Fe<sub>2</sub>PoBr<sub>8</sub> (C2/m, No. 12) by r²SCAN+U+rVV10 shifted to the HSE06 gap → calculated absorption onset relative to the band gap 0.19 eV, threshold energy for direct absorption of 10 per micrometer 2.73 eV, direct contribution to the absorption coefficient at 589 nm 0.00 per μm, ideal PCE at 0.5 μm absorber thickness (direct transitions only) 14.1 %
Cd<sub>4</sub>ZnTe<sub>5</sub> (R3m, No. 160) by r²SCAN shifted to the HSE06 gap with spin–orbit coupling → calculated absorption onset relative to the band gap 0.16 eV, threshold energy for direct absorption of 10 per micrometer 2.83 eV, direct contribution to the absorption coefficient at 589 nm 3.9 per μm, ideal PCE at 0.5 μm absorber thickness (direct transitions only) 28.6 %
BaZnZr<sub>2</sub>N<sub>4</sub> (Cmcm, No. 63) by r²SCAN shifted to the HSE06 gap → calculated absorption onset relative to the band gap 0.46 eV, threshold energy for direct absorption of 10 per micrometer 2.87 eV, direct contribution to the absorption coefficient at 589 nm 1.4 per μm, ideal PCE at 0.5 μm absorber thickness (direct transitions only) 19.6 %
Na<sub>3</sub>TlAt<sub>4</sub> (Cmmm, No. 65) by r²SCAN shifted to the HSE06 gap with spin–orbit coupling → calculated absorption onset relative to the band gap 0.10 eV, threshold energy for direct absorption of 10 per micrometer 2.99 eV, direct contribution to the absorption coefficient at 589 nm 0.00 per μm, ideal PCE at 0.5 μm absorber thickness (direct transitions only) 8.4 %
Sn<sub>2</sub>Sb<sub>2</sub>Se<sub>5</sub> (P-3m1, No. 164) by r²SCAN shifted to the HSE06 gap with spin–orbit coupling → calculated absorption onset relative to the band gap 0.18 eV, threshold energy for direct absorption of 10 per micrometer 0.94 eV, direct contribution to the absorption coefficient at 589 nm 72 per μm, ideal PCE at 0.5 μm absorber thickness (direct transitions only) 4.1 %
NaFe<sub>2</sub>F<sub>6</sub> (P4<sub>2</sub>nm, No. 102) by r²SCAN+U shifted to the HSE06 gap → calculated absorption onset relative to the band gap 2.26 eV, threshold energy for direct absorption of 10 per micrometer 4.01 eV, direct contribution to the absorption coefficient at 589 nm 0.00 per μm, ideal PCE at 0.5 μm absorber thickness (direct transitions only) 0.1 %
Fr<sub>2</sub>Ga<sub>3</sub> (I4/mmm, No. 139) by r²SCAN shifted to the HSE06 gap with spin–orbit coupling → calculated absorption onset relative to the band gap 0.54 eV, threshold energy for direct absorption of 10 per micrometer 1.03 eV, direct contribution to the absorption coefficient at 589 nm 66 per μm, ideal PCE at 0.5 μm absorber thickness (direct transitions only) 1.0 %
Tl<sub>2</sub>YNpSe<sub>4</sub> (P2/m, No. 10) by r²SCAN+rVV10 shifted to the HSE06 gap → calculated absorption onset relative to the band gap 0.01 eV, threshold energy for direct absorption of 10 per micrometer 2.50 eV, direct contribution to the absorption coefficient at 589 nm 2.5 per μm, ideal PCE at 0.5 μm absorber thickness (direct transitions only) 24.3 %
ZnSnSbAs (Cc, No. 9) by r²SCAN+rVV10 shifted to the HSE06 gap → calculated absorption onset relative to the band gap 0.16 eV, threshold energy for direct absorption of 10 per micrometer 1.68 eV, direct contribution to the absorption coefficient at 589 nm 38 per μm, ideal PCE at 0.5 μm absorber thickness (direct transitions only) 13.9 %
C<sub>24</sub>H<sub>24</sub>MnN<sub>6</sub>O<sub>8</sub>S<sub>2</sub> (P-1, No. 2) by r²SCAN+rVV10 shifted to the HSE06 gap → calculated absorption onset relative to the band gap 0.09 eV, threshold energy for direct absorption of 10 per micrometer 2.55 eV, direct contribution to the absorption coefficient at 589 nm 0.00 per μm, ideal PCE at 0.5 μm absorber thickness (direct transitions only) 10.8 %
VCl<sub>2</sub>F<sub>2</sub> (P2/c, No. 13) by r²SCAN+U+rVV10 shifted to the HSE06 gap → calculated absorption onset relative to the band gap 0.03 eV, threshold energy for direct absorption of 10 per micrometer 2.49 eV, direct contribution to the absorption coefficient at 589 nm 1.1 per μm, ideal PCE at 0.5 μm absorber thickness (direct transitions only) 19.8 %
NiP<sub>2</sub>O<sub>7</sub> (P2<sub>1</sub>, No. 4) by r²SCAN+U shifted to the HSE06 gap → calculated absorption onset relative to the band gap 0.04 eV, threshold energy for direct absorption of 10 per micrometer 2.27 eV, direct contribution to the absorption coefficient at 589 nm 2.1 per μm, ideal PCE at 0.5 μm absorber thickness (direct transitions only) 20.7 %
Ca3Al2P4 (Pnnm) by r²SCAN shifted to the HSE06 gap → calculated absorption onset relative to the band gap 0.50 eV, threshold energy for direct absorption of 10 per micrometer 3.34 eV, direct contribution to the absorption coefficient at 589 nm 0.63 per μm, ideal PCE at 0.5 μm absorber thickness (direct transitions only) 13.1 %
Hf<sub>2</sub>Pt<sub>2</sub>AlSb (I-42d, No. 122) by r²SCAN shifted to the HSE06 gap → calculated absorption onset relative to the band gap 0.34 eV, threshold energy for direct absorption of 10 per micrometer 2.18 eV, direct contribution to the absorption coefficient at 589 nm 7.0 per μm, ideal PCE at 0.5 μm absorber thickness (direct transitions only) 22.0 %
K2ScNpSe4 (P2/m) by r²SCAN+rVV10 shifted to the HSE06 gap → calculated absorption onset relative to the band gap 0.04 eV, threshold energy for direct absorption of 10 per micrometer 2.06 eV, direct contribution to the absorption coefficient at 589 nm 13 per μm, ideal PCE at 0.5 μm absorber thickness (direct transitions only) 30.4 %
Rb<sub>3</sub>Bi<sub>2</sub>NpTe<sub>6</sub> (C2/m, No. 12) by r²SCAN+rVV10 shifted to the HSE06 gap → calculated absorption onset relative to the band gap 0.36 eV, threshold energy for direct absorption of 10 per micrometer 2.79 eV, direct contribution to the absorption coefficient at 589 nm 0.00 per μm, ideal PCE at 0.5 μm absorber thickness (direct transitions only) 9.6 %
Rb<sub>2</sub>ThUN<sub>4</sub> (P2/m, No. 10) by r²SCAN shifted to the HSE06 gap with spin–orbit coupling → calculated absorption onset relative to the band gap 0.30 eV, threshold energy for direct absorption of 10 per micrometer 2.99 eV, direct contribution to the absorption coefficient at 589 nm 0.00 per μm, ideal PCE at 0.5 μm absorber thickness (direct transitions only) 14.2 %
Ba2NpS6 (P42/nmc) by r²SCAN+rVV10 shifted to the HSE06 gap → calculated absorption onset relative to the band gap 0.24 eV, threshold energy for direct absorption of 10 per micrometer 2.35 eV, direct contribution to the absorption coefficient at 589 nm 0.00 per μm, ideal PCE at 0.5 μm absorber thickness (direct transitions only) 14.9 %
Na2Sc2RhO6 (C2/m) by r²SCAN shifted to the HSE06 gap → calculated absorption onset relative to the band gap 0.20 eV, threshold energy for direct absorption of 10 per micrometer 2.06 eV, ideal PCE at 0.5 μm absorber thickness (direct transitions only) 14.8 %
BaSr2As2 (P-3m1) by r²SCAN+rVV10 shifted to the HSE06 gap → calculated absorption onset relative to the band gap 0.14 eV, threshold energy for direct absorption of 10 per micrometer 2.51 eV, direct contribution to the absorption coefficient at 589 nm 0.00 per μm, ideal PCE at 0.5 μm absorber thickness (direct transitions only) 17.7 %
Rb<sub>2</sub>CoCrSe<sub>4</sub> (Fddd, No. 70) by r²SCAN+rVV10 shifted to the HSE06 gap → calculated absorption onset relative to the band gap 0.07 eV, threshold energy for direct absorption of 10 per micrometer 1.29 eV, direct contribution to the absorption coefficient at 589 nm 7.0 per μm, ideal PCE at 0.5 μm absorber thickness (direct transitions only) 30.6 %
La<sub>2</sub>CoPdO<sub>6</sub> (P2<sub>1</sub>/c, No. 14) by r²SCAN+U shifted to the HSE06 gap → calculated absorption onset relative to the band gap 0.29 eV, threshold energy for direct absorption of 10 per micrometer 2.70 eV, direct contribution to the absorption coefficient at 589 nm 0.00 per μm, ideal PCE at 0.5 μm absorber thickness (direct transitions only) 10.3 %
GeOSe (P-4, No. 81) by r²SCAN shifted to the HSE06 gap → calculated absorption onset relative to the band gap 0.06 eV, threshold energy for direct absorption of 10 per micrometer 3.45 eV, direct contribution to the absorption coefficient at 589 nm 0.00 per μm, ideal PCE at 0.5 μm absorber thickness (direct transitions only) 7.0 %
Cs<sub>2</sub>NbBr<sub>2</sub>Cl<sub>4</sub> (I4/mmm, No. 139) by r²SCAN+rVV10 shifted to the HSE06 gap → calculated absorption onset relative to the band gap 0.34 eV, threshold energy for direct absorption of 10 per micrometer 1.74 eV, direct contribution to the absorption coefficient at 589 nm 0.0070 per μm, ideal PCE at 0.5 μm absorber thickness (direct transitions only) 7.9 %